When CsCuCrCl₆ (space group C2) is calculated with r²SCAN+U+rVV10, the electron density of states mass is 17 m_e, the effective density of conduction states at 300 K is 1.7e+21 per cm³, the distance to the next conduction band of its spin is 1.32 eV, the hole density of states mass is 17 m_e, the effective density of valence states at 300 K is 1.7e+21 per cm³ and the distance to the next valence band of its spin is 0.34 eV.